Computed values

crystal; system; functional; remark; sum of the net atomic Bader charges over the adsorbate [e]; shift in the local vacuum level above the surface upon adsorption [eV]
Ti(NMe2)4 adsorbed on GaN(0001), with NH2 on three in four of the top Ga atoms and NH3 on the rest; coverage 0.95 × 10¹⁴ cm⁻², molecular state; r²SCAN+rVV10; the slab has an unscreened polarization field; -0.02; -0.10